First-principles data

Q: What does MACE-MPA-0+D3(BJ) (machine-learned potential) give for Rb2In2As2O (C2/m, #12)?
A: The atomic volume is 27 Å3/atom.

Q: What does r2SCAN give for a neutral palladium-site vacancy (12-fold site) in SrPd3P (C2/m, #12) (relative to the pure elements, supercell of 30 atoms)?
A: The defect formation energy is 1.4 eV.

Task: estimate the PBEsol result for NaBi2NbO6 (P21/c, #14).
Answer: min. optical phonon freq. at Γ (imag. as negative) 29.16 cm-1

Q: What does HSE06 give for the (001) surface of Ti2TaGe6 (C222) (6.7 Å film)?
A: The calculated band gap is 0.0 eV.